First-principles data

Calculations on Al substituting for Cu at the Σ5 (310)[001] symmetric tilt grain boundary in θ-CuAl2 (segregant areal density 1.1 nm^-2) with r²SCAN + Landauer transport (remark: this method missed its lab check on pure metals' clean boundaries; may include another fault beside the boundary; the solute hardly binds there; the solute's site lies off the boundary plane; may not be converged) yield an excess specific resistance relative to the clean boundary of 0.044 fΩ m², a specific resistance of 0.546 fΩ m², an average probability of electron reflection of 33.6 % and a ballistic Landauer conductance per unit area of 0.6152 ×10¹⁵ S/m².

Calculations on the Na_{Mg}–Na_{Mg} complex in cubic MgO (Fm-3m) (charge 0, spin 1, about D2h symmetry, nucleus: O with 5 Mg at 2.04 to 2.12 Å and 1 Na at 2.19 Å, 3.15 Å from the atom with the most spin, mean of 4 alike) with DD-PBE0 on HSE06 geometries (remark: HSE06, which gave the structure, may spread the hole too far) yield a ¹⁷O isotropic hyperfine coupling constant of -1.35 MHz, an anisotropic ¹⁷O hyperfine coupling constant b (A∥ = a + 2b) of -1.68 MHz, a nuclear quadrupole coupling constant of ¹⁷O of 0.99 MHz and a local spin population from Voronoi analysis of 0.024 electrons.

With r²SCAN with semicore states, we obtain for an In atom (bonded to 6 O at 2.07 to 2.26 Å) in amorphous In-Ga-Zn oxide (In:Ga:Zn = 10:1:1) (defect-free, quenched sample 6) (remark: such values missed their lab check, which had only other elements; a learned potential made the glass) a quadrupole coupling constant C_Q of ¹¹⁵In of 93 MHz.

Calculations on the reaction Sc(Me-amd)Cp2* → Sc(Me-amd)(Cp)* + (Cp)* on Al/Sc-terminated Al3Sc(111) precovered with 2.5 CH3CH(CH2)CH3 per nm² (2.03 nm² cell, Me-amd: N,N'-dimethylacetamidinate) with harmonic transition-state theory on RPBE//rev-vdW-DF2 (remark: the barrier may be far too high, as the path may not begin at the reactant's lowest pose; the barrier may be far too high, as the top wasn't joined to the reactant; any barrier to entering the layer is left out; no saddle, as the path falls straight to the products; may be too fast, as any rise to the separated fragments isn't counted) yield a common logarithm of the reaction probability per surface collision from the gas phase at 300 °C, layer blocking not included of -30.1.

Calculations on B on In's site in wurtzite InN (P63mc) (charge +1, 1 unpaired electron, B relaxed off the site) with r²SCAN yield an on-site force constant of B along the softest direction of 15.6 eV/Å², a middle eigenvalue of the on-site force-constant matrix of B of 22.0 eV/Å² and an on-site IFC of B (stiffest axis) of 22.3 eV/Å².

Calculations on a Ga atom (neighbours O at 1.86, 1.94, 1.94, 1.97 and 1.99 Å; nearest metal Ga at 2.97 Å) in amorphous indium gallium oxide with an atomic In:Ga ratio of 1:1 (pristine, quenched model 6) with LAK ΔSCF on r²SCAN geometries (remark: not checked against measurements; a learned potential made the glass) yield a Ga 2p BE shift vs. mean Ga BE of the defect-free film of 0.13 eV.

Calculations on layered hexagonal phase of AlN containing zinc at 16.7% and hafnium at 16.7% of the cation sites, constrained to stay flat (in-plane cell vectors of the wurtzite phase's (0001) plane scaled by -2% biaxial strain, one special quasi-random Al32Zn8Hf8N48 cell) with GGA-PBEsol (remark: not checked against measurements) yield an a-axis length of 3.154 angstrom and a c-axis lattice parameter of 4.750 angstrom.

With rev-vdW-DF2, we obtain for an ordered monolayer of the sulfonic acid C10H5F17O3S (R-SO3H → RSO3* + H*, R = 1H,1H,2H,2H-perfluorodecyl, H* on a surface anion) on clean rutile GeO2(110) (grafting density 3.74 molecules/nm², 2 per simulation cell) (remark: sensitive to the slab's thickness) a gauche defect count of the molecular tails of 0 per cell, an average number of molecule–surface bonds of 1.5 per molecule and an average adsorbate–substrate bond length d(O–Ge) of 2.00 angstrom.

Calculations on an O atom (bonded to 2 In and 2 Zn; 3.85 Å from the defect) at interstitial H (charge -1; as H on metal; nearest metals Zn at 1.7 Å, Zn at 1.8 Å, In at 2.9 Å, Zn at 3.0 Å and Zn at 3.2 Å) in amorphous In-Zn oxide (In:Zn = 1:2) with HSE06 on r²SCAN geometries (remark: such values missed their lab check; a learned potential made the glass; usually not the lowest form at this charge) yield a ¹⁷O C_Q of 1.47 MHz.

Calculations on Ga on Zr's site next to Hf on Zr's site in monoclinic ZrO2 (P21/c) (charge 0, spin 1/2, about C1 symmetry, nucleus: O with 1 Ga at 2.17 Å and 2 Zr at 2.28 to 2.29 Å, with the most spin) with PBEsol on HSE06 geometries (remark: a lower, rearranged state exists) yield a ¹⁷O isotropic hyperfine coupling constant of -23.6 MHz, an anisotropic ¹⁷O hyperfine coupling constant b (A∥ = a + 2b) of -89.5 MHz, a nuclear quadrupole coupling constant of ¹⁷O of -8.82 MHz and a local spin population from Voronoi analysis of 0.623 electrons.

With r²SCAN+rVV10, we obtain for the reaction O-H* + SiHMe(OEt)2 → O-SiHMe(OEt)* + EtOH (first ligand exchange) on α-Al2O3(0001) bearing 15.3 bridging OH per nm² (hydroxylated) (lateral cell size 1.37 nm²) a post-reaction HOMO level of the slab relative to E_vac (any gaseous by-product removed) of -5.61 eV, an E_LUMO − E_vac of the slab after reaction, with any gaseous byproduct removed of -0.55 eV and a shift in the cell's dipole toward the vacuum after the step and purge of any gaseous product, referenced to the pre-step surface of -0.03 e Å.

With r²SCAN+rVV10, we obtain for a shorted capacitor of polar (Pca21) Hf0.5Zr0.5O2 (111) between Pt(111) electrodes (6 cation planes thick, ordered alloy, fcc Pt strained to fit the film, abrupt single-domain model, polarization counted from cubic fluorite, with 1/2 N added for each outermost cation at its top interface, polarized away from the top interface) (remark: not checked against measurements) a mean out-of-plane polar shift between the cation and anion sublattices in the bulk of 0.17 angstrom.

With RPBE//rev-vdW-DF2, we obtain for the CH3CH2OH* → CH2CH2OH* + H* step on the (111) facet of Rh precovered with 1.3 hfac per nm² (1.57 nm² cell, hfac: hexafluoroacetylacetonate) an activation energy from the adsorbed reactant of 0.89 eV and a reverse barrier height, E_b,rev, from products at infinite separation on the surface of 0.59 eV.

Calculations on interstitial He in Pd (Fm-3m) (another low site, He next to 4 Pd, 1.61 Å from the nearest ideal Pd site) with PBEsol on rescaled r²SCAN geometries (remark: not checked against measurements; run without spin, though r2SCAN would give the crystal moments) yield a ZPE-uncorrected site energy measured from the r2SCAN-preferred helium site (6-fold coordinated by palladium) of 0.11 eV.

Calculations on a Zn atom (bonded to 5 O; to 4 O without the defect; 3.71 Å from the defect) at an O vacancy with one H 3.0 Å away (charge -1; as H on metal; the missing O was bonded to 1 In and 3 Zn; the metals nearest to the vacant site are Zn at 1.4 Å, Zn at 1.5 Å, In at 2.1 Å, Zn at 2.5 Å and Zn at 3.2 Å) in amorphous indium zinc oxide with an atomic In:Zn ratio of 1:3 with LAK on r²SCAN geometries (remark: such values missed their lab check; a learned potential made the glass; it may ionize in a larger cell; metals trap two of the electrons, and in HSE06 such forms are almost never as stable as charge +1) yield a nuclear quadrupole coupling constant C_Q of ⁶⁷Zn of -18.6 MHz.

With HSE06 on r²SCAN geometries, we obtain for an In atom (bonded to 6 O; 3.97 Å from the defect) at an O vacancy with one H 4.2 Å away (charge -1; as H on metal; the missing O was bonded to 1 In and 2 Ga; the metals nearest to the vacant site are Zn at 1.7 Å, In at 1.8 Å, In at 2.3 Å, In at 2.4 Å and Ga at 3.5 Å) in amorphous 4:1:1 indium-gallium-zinc oxide (remark: such values missed their lab check, which had only other elements; a learned potential made the glass; metals trap two of the electrons, and in HSE06 such forms are almost never as stable as charge +1) a quadrupole coupling constant C_Q of ¹¹⁵In of -190 MHz.

With PBEsol on r²SCAN+rVV10 geometries, we obtain for an MFM capacitor at 0 V (ferroelectric: Pca21 Hf0.5Zr0.5O2 (111), both electrodes: Ir (111)) (6 cation planes thick, ordered alloy, fcc Ir strained to fit the film, abrupt single-domain model, polarization counted from cubic fluorite, with 1 O removed for each outermost cation at its top interface) (remark: not checked against measurements) a difference in average electron barrier height of the two interfaces (polarization up minus down) of -0.21 eV and an energy per unit area for upward polarization relative to downward of 0.46 J m⁻².

With LAK ΔSCF on r²SCAN geometries, we obtain for a random atom in amorphous gallium zinc oxide with an atomic Ga:Zn ratio of 1:1 (non-defective) (remark: not checked against measurements; a learned potential made the glass) an O 1s core-level shift (CLS) averaged over 64 sites and referenced to the mean O binding energy in the defect-free film of -0.07 eV, a lowest of 64 site-resolved oxygen 1s binding-energy shifts, with the oxygen mean in the defect-free film taken as zero of -1.07 eV, an O 1s core-level binding energy shift relative to the O average in the defect-free film (maximum over 64 sites) of 0.51 eV, an O 1s XPS BE shift variability between sites (1 SD, n = 64) of 0.35 eV, a mean O 1s binding-energy shift of the 27 sites coordinated by 2 Ga and 1 Zn, referenced to the mean for O in the defect-free film of -0.03 eV and a mean O 1s binding-energy shift of the 5 sites coordinated by 2 Ga and 2 Zn, referenced to the mean for O in the defect-free film of -0.11 eV.

With r²SCAN+rVV10, we obtain for a single Al adatom on Ru(0001) under 3% of biaxial tension (remark: this method missed its lab check on metal adatoms) an adsorption energy relative to the free atom (negative = bound) of -4.766 eV.

With ωB97M-V//PBE0-D3(BJ), we obtain for the gas-phase reaction Lu(OEt)3 → Lu(OH)(OEt)2 + C2H4 (remark: not checked against measurements) a Gibbs free energy change of the reaction at 298 K and 1 bar of 11 kJ/mol.

Calculations on an O atom (bonded to 2 In and 2 Zn at 2.00 to 2.25 Å) in amorphous indium zinc oxide with an atomic In:Zn ratio of 2:1 (pristine, quenched model 5) with r²SCAN with semicore states (remark: such values missed their lab check; a learned potential made the glass) yield a ¹⁷O C_Q of 1.91 MHz.

With r²SCAN+rVV10, we obtain for a free-standing (100) film of 8 cation layers cut from rock salt (Fm-3m) AlN (2×2 cell, with 3 H2O taken up on each face per 32 Å² cell) (remark: not checked against measurements; it may have no barrier to the lower form; only metastable) an interlayer separation Δz between cation planes 1 and 2 (plane 1 at the surface, two-face average) of 2.096 angstrom, an interlayer separation Δz between cation planes 2 and 3 (plane 1 at the surface, two-face average) of 2.008 angstrom, an interlayer separation Δz between cation planes 3 and 4 (plane 1 at the surface, two-face average) of 2.018 angstrom and an interlayer separation Δz between cation planes 4 and 5 (plane 1 at the surface, two-face average) of 2.015 angstrom.

With HISS, we obtain for interstitial H near the interface of SiO2 on relaxed Si0.25Ge0.75(001) (0.6 Å into the Si0.25Ge0.75 from interface 2, bonded to 2 Si at charge +1, bonded to 1 Si at charge -1, Fermi level at the VBM of Si0.25Ge0.75, against H2 molecules) (remark: one site in one model; not checked against measurements) an E^f (q = +1) of 0.75 eV.

Calculations on a Zn atom (with a share of the trapped electrons; neighbours O at 1.99, 2.03 and 2.13 Å; nearest metal Ga at 2.47 Å; 2.48 Å from the defect) at interstitial H (charge -1; as a hydroxyl; nearest metals Zn at 2.4 Å, Ga at 2.4 Å, Zn at 2.5 Å, Zn at 2.7 Å and Zn at 2.7 Å) in amorphous gallium zinc oxide with an atomic Ga:Zn ratio of 1:5 with r²SCAN ΔSCF (remark: not checked against measurements; a learned potential made the glass; metals trap two of the electrons, and in HSE06 such forms are almost never as stable as charge +1; includes a lasting rearrangement of the glass; without the cell's charged background, about 0.2 eV higher per unit of positive charge) yield a Zn 2p BE shift vs. mean Zn BE of the defect-free film of 0.08 eV.